DFT results

| Crystal | Symmetry | System | Functional | Isotropic ¹³C hyperfine coupling a [MHz] | Axial ¹³C hyperfine coupling b (A∥ = a + 2b) [MHz] | Net spin on the atom (in its Voronoi cell) [electrons] |
|---|---|---|---|---|---|---|
| 3C-SiC | F-43m | Ga on Si's site, 3C polytype, charge 0, spin 1/2, about C3v symmetry, nucleus: C with 3 Si at 1.85 to 1.87 Å and 1 Ga at 1.98 Å, 3.29 Å from the atom with the most spin, mean of 3 alike | DD-PBE0 on HSE06 geometries | 2.05 | 5.25 | 0.047 |